Crystal  Space group  Case  Theory  Remark  Result
Sr6Sb3O2  I4/mmm  (101) surface, 4.9 Å film  HSE06  -  DOS within ~0.2 eV of EF 0.581 states/eV per atom
SrMgZn₂  R-3m  (11-20) surface plane, 4.6 Å film  TASK  -  DOS within ~0.2 eV of EF 0.843 states/eV per atom
SrCu₂Sn  R-3m  (11-20) surface plane, 6.7 Å film  r2SCAN  -  DOS within ~0.2 eV of EF 0.484 states/eV per atom
TaCo₆Al₅  Cmmm  (010) surface plane, 12.2 Å film  r2SCAN  -  DOS within ~0.2 eV of EF 0.431 states/eV per atom; near-EF spin polarization 42.25 %; maximum site-projected spin moment 1.159 Bohr magnetons
Sr₃RhIn₃Sn₂  P-62m  -  HSE06  -  DOS within ~0.2 eV of EF 0.576 states/eV per atom
CaMgPt₂Al₂  P-3m1  (10-10) surface plane, 7.6 Å film  r2SCAN  -  DOS within ~0.2 eV of EF 0.422 states/eV per atom
La3Pt2NiSn3  -  (10-10) film, about 13 Å thick (on the ordered crystal's own axes)  SOGGA  -  DOS within ~0.2 eV of EF 0.514 states/eV per atom
RhIn₄  P4/mmm  (001) surface plane, 6.0 Å film  WC  -  DOS within ~0.2 eV of EF 1.011 states/eV per atom
NbPtPd4  Cmmm  (100) surface, 5.9 Å film  PBEsol  -  DOS within ~0.2 eV of EF 0.847 states/eV per atom
AuAg₈  -  (110) surface slab, about 12 Å thick ({100} on the underlying cubic axes), with Cu for the outermost Ag  PBEsol  -  DOS within ~0.2 eV of EF 0.313 states/eV per atom
BaPd2Ge  P63/mmc  (11-20) surface, 8.8 Å film  r2SCAN  doubtful  DOS within ~0.2 eV of EF 0.814 states/eV per atom
9R Li  R-3m  (0001) surface, 7.4 Å film  HSE06  -  DOS within ~0.2 eV of EF 0.442 states/eV per atom